{"compound": "BaAg2SnS4", "space_group": "I222", "experiment": "band gap 1.77 eV (orthorhombic, single crystal)", "method": "GW (G0W0 from r²SCAN)", "calculated minimum direct band gap [eV]": 2.43, "calculated E_gap with SO coupling [eV]": 1.73, "calculated smallest direct gap including spin–orbit coupling (SOC) [eV]": 2.43}